Calculated properties

Si vacancy near the SiO2/relaxed Si0.75Ge0.25(001) interface, 1.2 Å into the Si0.75Ge0.25 from interface 1, at a site bonded to 1 Ge + 1 O + 2 Si by DFT-HSE06 (remark: one site in one model; includes a wider rearrangement of the stack; the carrier is trapped on other atoms nearby; its rebonding leaves an atom further out short of a bond; this method missed its lab check) => defect level above the Si0.75Ge0.25 VBM for a change of charge from +1 to 0 with atoms frozen in the initial-state geometry 0.43 eV, reorganisation energy released in charge state 0 after vertical charge transition from +1 0.42 eV, 1D configuration coordinate offset ΔQ, charge states +1/0 4.3 amu^½ Å
V_Si near the interface of HfO2 over SiO2 on Si0.75Ge0.25(001) biaxially strained to Si, 1.6 Å into the Si0.75Ge0.25 from interface 4, the lower (001) face of Si0.75Ge0.25 against SiO2, at a site bonded to 4 Si by DFT-HSE06 (remark: one site in one model; one charge is only metastable; includes a wider rearrangement of the stack; this method missed its lab check) => defect level above the Si0.75Ge0.25 VBM for a change of charge from -1 to -2 with atoms frozen in the initial-state geometry 1.06 eV, reorganisation energy released in charge state -2 after vertical charge transition from -1 0.14 eV, defect level above the Si0.75Ge0.25 VBM for a change of charge from -2 to -1 with atoms frozen in the initial-state geometry 0.72 eV, reorganisation energy released in charge state -1 after vertical charge transition from -2 0.21 eV, 1D configuration coordinate offset ΔQ, charge states -1/-2 3.1 amu^½ Å
Au on Si's site near the interface of pseudomorphic Si0.75Ge0.25 on Si(001), 2.1 Å into the Si0.75Ge0.25 from interface 1, at a site bonded to 4 Si by DFT-HSE06 (remark: one site in one model) => defect level above the Si0.75Ge0.25 VBM for a change of charge from +1 to 0 with atoms frozen in the initial-state geometry 0.20 eV, reorganisation energy released in charge state 0 after vertical charge transition from +1 0.11 eV, 1D configuration coordinate offset ΔQ, charge states +1/0 1.7 amu^½ Å